Calculated properties

Compound & Symmetry & Theory & Result \\
\hline
MgPt5Au2 & I4/mmm & r2SCAN meta-GGA & worst-axis resistivity scaling figure of merit ρ$_{0}$ × λ 29.6 ×10⁻¹⁶ Ω m² \\
Bi$_{5}$Ag$_{2}$Ca$_{5}$ & #12 & r2SCAN+rVV10 & worst-axis resistivity scaling figure of merit ρ$_{0}$ × λ 82.5 ×10⁻¹⁶ Ω m² \\
Co$_{4}$VTi$_{5}$ & #123 & r2SCAN meta-GGA & worst-axis resistivity scaling figure of merit ρ$_{0}$ × λ 30.6 ×10⁻¹⁶ Ω m²; degree of transport spin polarisation 25 % \\
Ga$_{7}$Ir$_{2}$Y$_{3}$ & #65 & r2SCAN meta-GGA & worst-axis resistivity scaling figure of merit ρ$_{0}$ × λ 60.3 ×10⁻¹⁶ Ω m² \\
La4AsPTe2 & P2/m & r2SCAN+rVV10 & worst-axis resistivity scaling figure of merit ρ$_{0}$ × λ 33.8 ×10⁻¹⁶ Ω m² \\
Au$_{2}$Pd$_{2}$Ca$_{3}$ & #12 & r2SCAN meta-GGA & worst-axis resistivity scaling figure of merit ρ$_{0}$ × λ 22.7 ×10⁻¹⁶ Ω m² \\
Pd$_{2}$SrGe$_{2}$ & #129 & r2SCAN meta-GGA & worst-axis resistivity scaling figure of merit ρ$_{0}$ × λ 37.3 ×10⁻¹⁶ Ω m² \\
InMg$_{3}$Te$_{4}$ & #121 & r2SCAN+rVV10 & worst-axis resistivity scaling figure of merit ρ$_{0}$ × λ 320 ×10⁻¹⁶ Ω m² \\